Simulation summary

Compound; Symmetry; System; Theory; Remark; Result
Ti7Sn3O20; Cmmm, #65; F(O); the study of a defect in HSE06 (with r2SCAN's lattice and size correction); -; "donor level below the CBM (HSE06) 0.27 eV; distance of the deepest charge transition level from the closer band edge, calculated with HSE06 0.27 eV"
Fe5Ge(0001) surface; P-3m1, #164; -; RPBE; -; "H adsorption energy (RPBE) -0.35 eV; N adsorption energy (RPBE) -0.59 eV; RPBE adsorption energy difference E_ads(H) − E_ads(N) 0.235 eV"
YAg3P2S8; C2/c, #15; -; DFT-HSE06; -; calculated band-gap energy 2.98 eV
zinc-blende Ge0.5Si0.5; F-43m, #216; -; DFT-r2SCAN; -; "crystal density 3.92 g/cc; decomposition energy (negative if stable) 13 meV atom⁻¹; atomisation energy per atom 4.26 eV atom⁻¹"
Lu2Be2SiO7(100) surface; P-42_1m, #113; -; r2SCAN+rVV10; about 0.6 eV more on a face of like energy; "electron affinity E_ea calculated with a semilocal XC functional 1.11 eV; ionization potential (semilocal DFT) 6.68 eV"
CuBe2GaS4(110) surface; I-42m, #121; -; DFT-r2SCAN; -; specific surface energy 0.61 J m⁻²
ZnGeBiAs; R3m, #160; -; r2SCAN+rVV10; -; "crystal density 6.49 g/cc; decomposition energy (negative if stable) 266 meV atom⁻¹; atomisation energy per atom 2.69 eV atom⁻¹; D(E_F) 0.34 per eV per atom"
Y3RuO7; C2221; -; DFT-r2SCAN; -; bulk modulus B_0 147 GPa